formula	symmetry	system	theory	remark	result
a bilayer of ZrSSe (S-Zr-Se from the bottom) on ZrSSe (Se-Zr-S from the bottom) in AcB CaB stacking	-	sites lettered from the bottom, anions in capitals	optB86b-vdW	not checked against measurements; sensitive to the choice of valence shells	interlayer spacing d (between the facing atomic planes) 2.996 Å
inward diffusion of P at the Si-terminated (021) face of the C49 phase of TiSi2	-	axes a < c < b, 1.2 P atoms/nm², from its most stable site up to 2.37 Å deep to that 2.37 to 4.73 Å deep	RPBE on rescaled rev-vdW-DF2 geometries	not checked against measurements; the real surface would probably be partly covered by its own adatoms; a host atom moved far off its site; metastable, as a structure with a displaced host atom lies over 1 eV lower; the saddle leads to a state with a displaced host atom; not the effective barrier, as the route passes a lower minimum that would trap the atom	ETS − EIS without zero-point energy 1.88 eV
monolayer MoS2, with one top S in 16 missing	-	reaction TiCl4 → TiCl3* + Cl* (dissociative adsorption), 1.40 nm² cell	HSE06-D3(BJ)//r2SCAN+rVV10	not checked against measurements; its electronic state is in doubt	energy of reaction, from isolated reactants to product -0.73 eV
Pd	Fm-3m	interstitial F, most stable site, F next to 4 Pd	DFT (r2SCAN)	run without spin, though r2SCAN would give the crystal moments	minimum F-Pd distance 2.06 Å; d(F–nearest ideal Pd site) 1.69 Å
NH3 on the hfac-covered Rh(211) surface (1.7 hfac nm⁻²)	-	1.78 nm² cell, hfac: hexafluoroacetylacetonate	RPBE//rev-vdW-DF2	the same calculation in rev-vdW-DF2 missed its lab check on clean surfaces; the layer has a lower arrangement that the search missed; the search may have missed a lower arrangement of the layer; the clean surface's cell may differ in width	change in adsorption energy relative to the clean surface (positive = weaker binding) -0.32 eV
(10-10) face of AlN whose topmost Al atoms each carry one OH and whose topmost N atoms each carry one H	-	band of the Al-O stretch of OH bonded to Al (mixed with the motion of the slab's own bonds; one mode per cell) at the reacting site after the step O-H* + Hf(NMe2)4 → O-Hf(NMe2)3* + HNMe2, cell area 0.9 nm²	DFT (PBEsol)	the product may have lower forms	bond length averaged over the stretching bonds 1.751 Å
bare (001) face of GaAs with the β-type centered (4×4) reconstruction	-	reaction Sb(CH3)3(g) → Sb(CH3)2* + CH3* (dissociative adsorption) at the two atoms of one dimer (bare As and bare As), dimer in the middle position of its block, in-plane cell area 1.28 nm²	rev-vdW-DF2//r2SCAN+rVV10	not checked against measurements; one fragment hasn't reached its own site; other bonds change too	energy of reaction, from isolated reactants to product 0.48 eV
Cu(100) surface, no adsorbates or surface termination groups	-	reaction N2H4 → NH2* + NH2* (dissociative adsorption), 1.01 nm² surface cell	r2SCAN+rVV10	this method missed its lab check on barriers	surface reaction barrier from the adsorbed reactant, E_act 0.86 eV; apparent barrier referenced to separated reactants -0.36 eV; activation energy of the reverse reaction 2.45 eV
amorphous-phase WO3	-	reaction W-O + H2 → W-H + H-O of one molecule with one W-O bond, at one 1.69 Å bond picked as typical, with the attacked W bonded to 5 O, and the leaving O to 1 W, at the transition state	r2SCAN+rVV10	a learned potential made the glass; its cells are open ones, with large voids; reducing the cations instead may be far more favourable; the attacked bond doesn't fully break	Bader atomic charge Q of the attacked tungsten centre 2.97 e; Bader charge on the leaving O atom -0.93 e; partial charge (Bader) on the attacking H of the molecule -0.38 e; net Bader charge on the transferring H 0.46 e
a-In–Ga–Zn–O with cation ratio In:Ga:Zn = 5:1:6	-	Zn atom (bonded to 5 O; 3.57 Å from the defect) at an O vacancy holding one H (charge +1; as H on metal; the missing O was bonded to 3 In and 1 Zn; nearest metals Zn at 2.0 Å, In at 2.3 Å, In at 2.4 Å, In at 2.8 Å and In at 2.8 Å)	LAK on r2SCAN geometries	such values missed their lab check; a learned potential made the glass; the sign means little, as η is near 1	⁶⁷Zn quadrupolar coupling constant C_Q -18.4 MHz
a single Co adatom on Mo(110) with Cu in a quarter of its top layer	-	-	r2SCAN+rVV10	functionals disagree on its spin; the added element's arrangement is assumed	energy change on exchange with a top-layer atom -0.445 eV
α-cristobalite SiO2(101) with 4.9 Si-CH3 per nm²	-	O atom (in O4Ru; bonded to Ru, and to Si of the surface) of reacted RuO4 (turned into CH3O4Ru (with CH3 from the slab, on Si)), coverage 0.61 per nm²	r2SCAN+rVV10	other products may be lower	d(O–Ru) 1.90 Å; oxygen–silicon bond distance to the surface 1.64 Å; z − z(top heavy atom of the adsorbate-free surface) -0.7 Å
amorphous GaF3 model	-	ligand transfer F* + TiCl4 → Cl* + TiFCl3, which hands Cl to a top Ga atom (originally bonded to 5 F), 1.39 nm² surface cell	r2SCAN+rVV10	one site of one small amorphous model; the saddle may be that of another motion	net Bader charge on the reacting F atom at the saddle point -0.72 e; net Bader charge on the reacting Ga atom at the saddle point 2.06 e; net Bader charge on the reacting Ti atom at the saddle point 2.15 e; net Bader charge on the reacting Cl atom at the saddle point -0.55 e
aqueous scission of the Si-Si bond in SiHF-Si by water, assisted by NH3, on the edge of a 10-atom silicon cage terminated with H, a cluster model of Si (100)	-	microsolvated by 3 extra waters, 1 mol/L etchant, associative route	PBE0-D3(BJ)/SMD//B3LYP-D4	this method missed its lab check	ΔGRC relative to isolated reactants (T = 25 °C) 32.2 kJ mol⁻¹; first transition-state free energy with respect to infinitely separated reactants (silicon–oxygen bond formation and hydrogen transfer, 25 °C) 29.2 kJ mol⁻¹; Gibbs free energy of the first intermediate (adduct) relative to the separated reactants at 25 °C 11.3 kJ mol⁻¹; Gibbs free energy of the second intermediate (bond cleaved, new group on the central atom) relative to the separated reactants at 25 °C 18.6 kJ mol⁻¹; free energy of the third activated complex (H transfer) relative to the sum of the individual reactant free energies at 25 °C 20.4 kJ mol⁻¹; Gibbs free energy of the product complex relative to the separated reactants at 25 °C -51.3 kJ mol⁻¹
wet-etch step in which aqueous HF2⁻ breaks the Si-O bond of the SiO2 cluster model SiF3-OSi(OH)3	-	microsolvated by 6 extra waters, 1 mol/L etchant, associative route	ωB97M-V/C-PCM//B3LYP-D4	this method missed its lab check	maximum Gibbs energy rise from the reactants or any on- or off-path minimum to a later transition state at 25 °C 27.3 kJ mol⁻¹; log10 of the per-bond transition state theory rate in s⁻¹ at 25 °C in 1 M etchant 8.0
Ge(111) capped by a monolayer of H, one on each topmost Ge	-	etch step (*Ge)GeF3 + H(g) → *Ge• + GeHF3(g) (H• breaking the last Ge-Ge back bond), 1.25 nm² surface cell	HSE06-D3(BJ)//r2SCAN+rVV10 with a CCSD(T) cluster correction	not checked against measurements	energy of the separated products relative to the separated reactants -0.74 eV; energy of reaction from the isolated reactants to the adsorbed products, without desorption -1.00 eV; product desorption energy 0.26 eV